According to r²SCAN+rVV10, the reaction ZnEt* → Zn* + Et* (further dissociation; following ZnEt2 → ZnEt* + Et*; the grafted Zn is bonded to one O of the surface) on adsorbate-free (10-10) surface of wurtzite-type ZnO (periodic surface cell, 1.34 nm²) has a new C-Zn bond length in the product of 1.98 Å and a new Zn-O bond length in the product of 1.86 Å.